DFT results

With ωB97X-D3(BJ), we obtain for the reactant complex of the gas-phase protolysis Rh(EtCp)(chd) + HCOOH → Rh(HCOO)(chd) + EtCpH (singlet; EtCpH: 1-ethylcyclopentadiene, chd: 1,3-cyclohexadiene) an entropy at 298 K and 1 bar relative to the separated reactants of -156.5 J/(mol K) and a total Hirshfeld charge on the first reactant's atoms of 0.05 e.
Calculations on the reactant complex of the gas-phase ligand exchange SiH2ClCH3 + AlH3 → SiH3Cl + AlH2(CH3) (singlet) with ωB97X-D3(BJ) yield an entropy at 298 K and 1 bar relative to the separated reactants of -129.3 J/(mol K), a Cl-Al distance (additional bond between the two reactants) of 2.50 Å, a Cl-Al Mayer bond order (additional bond between the two reactants) of 0.36 and a total Hirshfeld charge on the first reactant's atoms of 0.24 e.
Calculations on the reactant complex (RC) of the oxidative addition RhH(CO)3(g) + PH3(g) → RhH2(PH2)(CO)3(g) (spin-zero state) with ωB97X-D3(BJ) yield an entropy at 298 K and 1 bar relative to the separated reactants of -149.1 J/(mol K) and a total Hirshfeld charge on the first reactant's atoms of -0.11 e.
With ωB97X-D3(BJ), we obtain for the reactant complex of the gas-phase protolysis MoO2(acac)2 + (CH3)3CNH2 → MoO2((CH3)3CNH)(acac) + Hacac (singlet; Hacac: acetylacetone (enol), acac: acetylacetonate) an entropy at 298 K and 1 bar relative to the separated reactants of -186.3 J/(mol K) and a total Hirshfeld charge on the first reactant's atoms of -0.11 e.